NaScAg$_2$Cl$_6$ [R3], biaxial ε$_∥$ = +0.75%, (0001) plane; LDA; volume per atom 22.2 Å3/atom
Li2MgSiSe3S [P1]; PBEsol; isotropic aggregate V<sub>S</sub> 2.146 km/s; θ<sub>D</sub>^el 253.6 K
AsN<sub>2</sub>SbZr<sub>4</sub> [P-6m2]; PBEsol; density of states N(E) averaged over approximately E<sub>F</sub> ± 0.2 eV 0.411 states/eV per atom; Hill shear modulus 76.29 GPa; E<sub>Hill</sub> 199.2 GPa; C11 227.5 GPa; C12 133.2 GPa; C13 134.9 GPa
Ca<sub>2</sub>F<sub>6</sub>Mg [I4/mmm]; PBEsol; electron effective mass m* 0.58 mₑ
GaPt<sub>2</sub>Ti [P6<sub>3</sub>/mmc]; r²SCAN+SOC; E<sub>form</sub> -0.89 eV atom⁻¹
Ag<sub>2</sub>CuSiTe<sub>4</sub> [I-42m], uniaxial [001] strain of +1%; PBEsol; lowest zone-center optical phonon frequency (negative if imaginary) 46.87 cm⁻¹
LaLi<sub>2</sub>NaP<sub>2</sub> [P-3m1]; LDA; volume per atom 18.1 Å3/atom
CdKO<sub>2</sub>Rb [I4mm]; LDA; E<sub>form</sub> -1.36 eV atom⁻¹
Cu<sub>2</sub>ScSn<sub>3</sub> [P6/mmm]; r²SCAN; lowest zone-center optical phonon frequency (negative if imaginary) -88.41 cm⁻¹
GeP<sub>2</sub>Pb [I-42d]; r²SCAN; largest normal-mode wavenumber at the simulation cell's Brillouin-zone center 376.1 cm⁻¹
AsCuK<sub>5</sub>Sb [R3m]; r²SCAN; E<sub>form</sub> -0.47 eV atom⁻¹
NaLi2TaO4 [C2/m]; BLYP (remark: doubtful: the cell and its end members may not have kept one structure); energy relative to the composition-weighted average of Li<sub>3</sub>TaO<sub>4</sub> and Na<sub>3</sub>TaO<sub>4</sub> in their C2/m forms 16.12 meV/atom